Computed values

TiCu5 [F-43m], +1% uniaxial strain along [110] by PET-OMAD-S (machine-learned potential) -> average volume per atom 12 Å³/atom
In₁₂NiCo [I4/mmm, #139], biaxially strained by +1.5% in the (110) plane by r²SCAN -> average volume per atom 24 Å³/atom
Ba3O [Cmme] by HSEsol+SOC -> average volume per atom 54 Å³/atom
Fe₃Mn [R3̄m, #166], ε_[0001] = +2.4%, uniaxial by PET-OMat-S (machine-learned potential) -> average volume per atom 11 Å³/atom